Formula	Symmetry	Functional	Energy separation between the two highest valence bands [eV]
trigonal BiO₈RbSe₂	P3̄, No. 147	r2SCAN	0.49